Simulation summary

- Se-substituted InGaZnO4 (R3m, 6.25% of the O sublattice, 3.1×10²¹ cm⁻³), crystal with Ga and Zn in separate layers, periodic array of neutral dopants, site beside 1 Ga and 3 Zn, at the undoped r2SCAN lattice, site symmetry 3m, no spin-orbit coupling: TASK on r2SCAN geometries (remark: not checked against measurements; another form is close in energy, and other methods may prefer it; the valence band edge is ill-defined) calculated mean energy of the lowest impurity band in the gap (above the valence band edge) 0.15 eV, calculated bottom of the lowest impurity band in the gap (above the valence band edge) -0.01 eV, calculated top of the lowest impurity band in the gap (above the valence band edge) 0.65 eV, filling of the lowest impurity band in the gap 100 %, share on Se of the lowest impurity band in the gap 30 %, share on Se's neighbors of the lowest impurity band in the gap 19 %
- 4H-SiC:Sn (P63mc, [Sn] = 3.0×10²¹ cm⁻³, 6.25% of C sites), uncharged dopants in a regular array, each on a hexagonal site next to 4 silicon atoms, r2SCAN lattice as before doping, 3m symmetry at the dopant, SOC ignored: LAK on r2SCAN geometries (remark: not checked against measurements; another form is close in energy, and other methods may prefer it; the doped cell is a semimetal) calculated mean energy of the lowest impurity band in the gap (above the valence band edge) 0.07 eV, calculated bottom of the lowest impurity band in the gap (above the valence band edge) -0.43 eV, calculated top of the lowest impurity band in the gap (above the valence band edge) 0.50 eV, filling of the lowest impurity band in the gap 100 %, share on Sn of the lowest impurity band in the gap 19 %, share on Sn's neighbors of the lowest impurity band in the gap 23 %